First-principles data

[HISS] baddeleyite-type HfO2, boron in an interstitial position (B_i), total magnetization (μB): 1 for q = +2, 0 for q = +1, metastable minimum for q = +2 (remark: one charge is never the lowest (negative U); the host also self-traps holes; such values missed their lab check): vertical transition energy for radiative hole capture, initial charge state +1 = 2.12 eV, vertical optical ionization energy, hole to the valence band, initial charge state +2 = 5.16 eV
[DD-r2SCAN] beta-Si3N4 in P63/m, P on N's site, on the N site with 3 Si neighbours at a mean 1.74 Å, net spin 1 μB at charge -1 and 0 μB at charge -2, in a metastable form at charge -1 (remark: one charge is never the lowest (negative U); such values missed their lab check): vertical emission energy for radiative electron capture at charge state -1 = 1.44 eV, vertical excitation energy from the defect level to the CBM, initial charge state -2 = 3.55 eV, vertical transition energy for radiative hole capture, initial charge state -2 = 3.40 eV, vertical optical ionization energy, hole to the valence band, initial charge state -1 = 5.51 eV